{"formula": "gas-phase dissociation InH3(NCMe) → InH2(NCMe) + H", "case": "NCMe: acetonitrile", "xc": "PBE0-D3(BJ)//ωB97X-D3(BJ)", "remark": "not checked against measurements", "dissociation energy at 0 K [eV]": 3.00}
{"formula": "the gas-phase dissociation ZrCp2Me → ZrCpMe + Cp", "xc": "r2SCAN-D4//ωB97X-D3(BJ)", "remark": "not checked against measurements", "dissociation energy at 0 K [eV]": 4.46}
{"formula": "gas-phase dissociation GaMe(OSiH3) → Ga(OSiH3) + CH3", "xc": "B2GP-PLYP-D3(BJ)//ωB97X-D3(BJ)", "remark": "not checked against measurements", "dissociation energy at 0 K [eV]": 0.75}
{"formula": "the gas-phase dissociation ZnEt(OiPr) → ZnEt + OiPr", "xc": "B2GP-PLYP-D3(BJ)//ωB97X-D3(BJ)", "remark": "not checked against measurements", "dissociation energy at 0 K [eV]": 3.80}
{"formula": "gas-phase bond fission of C5F12 yielding CF3CFCF2CF2CF3 + F", "case": "parent molecule: perfluoropentane", "xc": "r2SCAN-D4//ωB97X-D3(BJ)", "remark": "not checked against measurements", "dissociation energy at 0 K [eV]": 4.74}
{"formula": "the gas-phase dissociation Ru(allyl)Br → Ru(allyl) + Br", "xc": "B2GP-PLYP-D3(BJ)//ωB97X-D3(BJ)", "remark": "not checked against measurements", "dissociation energy at 0 K [eV]": 3.58}
{"formula": "gas-phase dissociation SeMe2 → SeMe + CH3", "xc": "B2GP-PLYP-D3(BJ)//ωB97X-D3(BJ)", "remark": "not checked against measurements", "dissociation energy at 0 K [eV]": 2.55}
{"formula": "gas-phase dissociation MoMe(CO)3 → Mo(CO)3 + CH3", "xc": "ωB97M-V//ωB97X-D3(BJ)", "remark": "not checked against measurements", "dissociation energy at 0 K [eV]": 1.76}
{"formula": "Cu(PF3)(g) dissociating to Cu(g) and PF3(g)", "xc": "ωB97M-V//ωB97X-D3(BJ)", "remark": "not checked against measurements", "dissociation energy at 0 K [eV]": 0.25}
{"formula": "dissociation of gaseous LaCl3(NH3) into LaCl3 and NH3", "xc": "CCSD(T)//ωB97X-D3(BJ)", "remark": "not checked against measurements", "dissociation energy at 0 K [eV]": 1.23}
{"formula": "gas-phase dissociation SnMe3(OH) → SnMe3 + OH", "xc": "B2GP-PLYP-D3(BJ)//ωB97X-D3(BJ)", "remark": "not checked against measurements", "dissociation energy at 0 K [eV]": 4.07}
{"formula": "gas-phase dissociation Al(NEt2) → Al + NEt2", "xc": "ωB97M-V//ωB97X-D3(BJ)", "remark": "not checked against measurements", "dissociation energy at 0 K [eV]": 3.74}
{"formula": "gas-phase bond fission of GaH2(OH) yielding GaH(OH) + H", "xc": "r2SCAN-D4//ωB97X-D3(BJ)", "remark": "not checked against measurements", "dissociation energy at 0 K [eV]": 3.22}
{"formula": "dissociation of gaseous La(OH)3 into La(OH)2 and OH", "xc": "ωB97M-V//ωB97X-D3(BJ)", "remark": "not checked against measurements", "dissociation energy at 0 K [eV]": 5.27}
{"formula": "the gas-phase dissociation pyrrole → C4H4N (SMILES C1=C[N]C=C1) + H", "xc": "r2SCAN-D4//ωB97X-D3(BJ)", "remark": "not checked against measurements", "dissociation energy at 0 K [eV]": 3.91}
{"formula": "gas-phase bond fission of SeOCl2 yielding SeOCl + Cl", "xc": "CCSD(T)//ωB97X-D3(BJ)", "remark": "not checked against measurements", "dissociation energy at 0 K [eV]": 2.20}
{"formula": "gas-phase dissociation InBr3(NHMe2) → InBr3 + HNMe2", "xc": "r2SCAN-D4//ωB97X-D3(BJ)", "remark": "not checked against measurements", "dissociation energy at 0 K [eV]": 1.41}
{"formula": "gas-phase dissociation AlMe2(tBu) → AlMe2 + tBu", "xc": "ωB97M-V//ωB97X-D3(BJ)", "remark": "not checked against measurements", "dissociation energy at 0 K [eV]": 3.04}
{"formula": "the gas-phase dissociation TaCl5(SMe2) → TaCl4(SMe2) + Cl", "xc": "B2GP-PLYP-D3(BJ)//ωB97X-D3(BJ)", "remark": "not checked against measurements", "dissociation energy at 0 K [eV]": 3.73}
{"formula": "gas-phase bond fission of AlH2 yielding AlH + H", "xc": "PBE0-D3(BJ)//ωB97X-D3(BJ)", "remark": "not checked against measurements", "dissociation energy at 0 K [eV]": 2.10}
{"formula": "gas-phase dissociation c-C4H2F4 → C4HF4 (SMILES FC1(F)[C]=CC1(F)F) + H", "case": "parent molecule: 3,3,4,4-tetrafluorocyclobutene", "xc": "CCSD(T)//ωB97X-D3(BJ)", "remark": "not checked against measurements", "dissociation energy at 0 K [eV]": 4.99}
{"formula": "gas-phase dissociation CH2C≡CH → C2H + CH2", "case": "parent molecule: propargyl radical", "xc": "ωB97M-V//ωB97X-D3(BJ)", "remark": "not checked against measurements", "dissociation energy at 0 K [eV]": 6.44}
{"formula": "gas-phase dissociation Ga(EtCp)Me → GaMe + EtCp", "xc": "r2SCAN-D4//ωB97X-D3(BJ)", "remark": "not checked against measurements", "dissociation energy at 0 K [eV]": 1.28}
{"formula": "dissociation of gaseous W(C6H6)(CO)2 into W(CO)2 and C6H6", "xc": "B2GP-PLYP-D3(BJ)//ωB97X-D3(BJ)", "remark": "not checked against measurements", "dissociation energy at 0 K [eV]": 3.85}
{"formula": "gas-phase dissociation IrCp(NH3) → IrCp + NH3", "xc": "B2GP-PLYP-D3(BJ)//ωB97X-D3(BJ)", "remark": "not checked against measurements", "dissociation energy at 0 K [eV]": 1.64}
{"formula": "gas-phase dissociation PMe2(NHtBu) → PMe2 + NHtBu", "xc": "r2SCAN-D4//ωB97X-D3(BJ)", "remark": "not checked against measurements", "dissociation energy at 0 K [eV]": 2.92}
{"formula": "dissociation of gaseous SO2(OH) into SO2 and OH", "xc": "B2GP-PLYP-D3(BJ)//ωB97X-D3(BJ)", "remark": "not checked against measurements", "dissociation energy at 0 K [eV]": 1.08}
{"formula": "gas-phase bond fission of WClBr yielding WCl + Br", "xc": "B2GP-PLYP-D3(BJ)//ωB97X-D3(BJ)", "remark": "not checked against measurements; a ground state's spin is unsure", "dissociation energy at 0 K [eV]": 4.01}
{"formula": "Te(CF3)(g) dissociating to Te(g) and CF3(g)", "xc": "PBE0-D3(BJ)//ωB97X-D3(BJ)", "remark": "not checked against measurements", "dissociation energy at 0 K [eV]": 2.11}
{"formula": "the gas-phase dissociation ZnMeI → ZnI + CH3", "xc": "PBE0-D3(BJ)//ωB97X-D3(BJ)", "remark": "not checked against measurements", "dissociation energy at 0 K [eV]": 2.95}
{"formula": "gas-phase dissociation GaCl(NEt2) → Ga(NEt2) + Cl", "xc": "B2GP-PLYP-D3(BJ)//ωB97X-D3(BJ)", "remark": "not checked against measurements", "dissociation energy at 0 K [eV]": 2.47}
{"formula": "the gas-phase dissociation GeH2(CF3) → GeH2 + CF3", "xc": "CCSD(T)//ωB97X-D3(BJ)", "remark": "not checked against measurements", "dissociation energy at 0 K [eV]": 2.09}